{"compound": "Zr4AuInN2", "space_group": "P-6m2", "method": "r2SCAN", "plasma frequency [eV]": 3.42, "rms Fermi velocity [×10⁵ m/s]": 4.37, "resistivity times mean free path [×10⁻¹⁶ Ω m²]": 19.8, "lowest plasma frequency [eV]": 2.26, "highest plasma frequency [eV]": 3.87, "resistivity times mean free path along best axis [×10⁻¹⁶ Ω m²]": 15.8}
{"compound": "monoclinic cobalt orthotellurate", "space_group": "C2/c, no. 15", "method": "r²SCAN+U", "electrons per atom (filled shells, Co 3d)": 7.2, "band centre from the valence band top (filled shells, Co 3d) [eV]": -2.70, "electrons per atom (filled shells, Te 5s)": 0.7, "band centre from the valence band top (filled shells, Te 5s) [eV]": -10.50, "electrons per atom (filled shells, Te 5p)": 1.2, "band centre from the valence band top (filled shells, Te 5p) [eV]": -6.44}
{"compound": "YGaSn2", "space_group": "I4/mmm", "method": "r2SCAN", "calculated band gap with spin-orbit coupling [eV]": 0.00}
{"compound": "tetragonal SnFe6V", "space_group": "P4/mmm, no. 123", "method": "r2SCAN", "reflectance (450 nm) [%]": 57, "reflectance (550 nm) [%]": 55, "reflectance (633 nm) [%]": 54, "reflectance (650 nm) [%]": 54}
{"compound": "triclinic C10H8N4O2", "space_group": "P-1, no. 2", "method": "r²SCAN+rVV10", "elastic constant (C44) [GPa]": 2.9, "elastic constant (C55) [GPa]": 5.5, "elastic constant (C66) [GPa]": 8.4, "elastic constant (C14) [GPa]": 0.8, "elastic constant (C15) [GPa]": 2.9, "elastic constant (C16) [GPa]": -1.9}
{"compound": "monoclinic Cs2MnSO4F3", "space_group": "P2_1/c, no. 14", "method": "r²SCAN+U", "magnetic moment [μB per atom]": 0.0}
{"compound": "monoclinic PuBa3O6", "space_group": "P2_1/c, no. 14", "method": "r2SCAN", "formation energy [eV per atom]": -3.0, "experimental value": "PuBa3O6 (phase not stated): formation enthalpy -2997 kJ/mol (single crystal, 298.15 K)"}
{"compound": "monoclinic V2BeO6", "space_group": "C2/c, no. 15", "method": "r2SCAN", "mean Bader charge (Be) [e]": 1.77, "mean Bader charge (V) [e]": 2.31, "mean Bader charge (O) [e]": -1.07}